a-InGaZnO (In:Ga:Zn = 1:3:2), O atom (neighbours Ga at 1.93 Å (which has 4 O), Zn at 2.01 Å (4 O), In at 2.18 Å (6 O), In at 2.20 Å (6 O)), melt-quench model no. 8, without defects, 1 eV smearing, energy calibration from the experimental ZnO peak position | r2SCAN with a full core hole (remark: such values missed their lab check; a learned potential made the glass) | O K-edge absorption onset at a cross section of 0.25 Mb 532.32 eV | O K-edge XAS centroid (528–548 eV) 538.48 eV | energy position of peak 1 of 3 in the O K-edge X-ray absorption near-edge structure 534.1 eV | photon energy of O K-edge absorption peak 2 of 3 536.2 eV | photon energy at the 3rd of 3 O K-edge absorption maxima 538.5 eV